DFT results

We ran HISS on a vacancy of Hf in monoclinic HfO2 [P21/c] (net spin 1 μB at charge +1 and 0 μB at charge 0) (remark: the same atoms are lower as another defect; the host also self-traps holes; such values missed their lab check) and found that its E_abs for hole photoemission to the valence band from q = +1 (vertical) is 2.85 eV.
We ran HSE06 hybrid DFT on interstitial Rh in α-Al2O3 [R-3c] (net spin 0 μB at charge -1 and 1 μB at charge -2) (remark: the same atoms are lower as another defect; such energies were too low in their lab check) and found that its vertical optical ionization energy, electron to the conduction band, initial charge state -2 is 2.14 eV and its Eem for hole capture at q = -2 (vertical, if radiative) is 5.97 eV.
When Rh replacing Zr (Rh_Zr) in monoclinic zirconia (total magnetic moment 1 μB for q = -4 and 0 μB for q = -5, metastable configuration at q = -4) is calculated with DD-r2SCAN (remark: one charge is never the lowest (negative U); it has rearranged away from the named sites; a lower electronic state was found; such values missed their lab check), the vertical optical ionization energy, electron to the conduction band, initial charge state -5 is 2.12 eV.
We ran DD-r2SCAN on Rh replacing Ga (Rh_Ga) in IGZO [P2/m] (no cation disorder, net spin moment per supercell 2 μB in charge state 0 and 1 μB in charge state -1) (remark: such values missed their lab check) and found that its vertical optical ionization energy, electron to the conduction band, initial charge state -1 is 1.71 eV and its Eem for hole capture at q = -1 (vertical, if radiative) is 2.38 eV.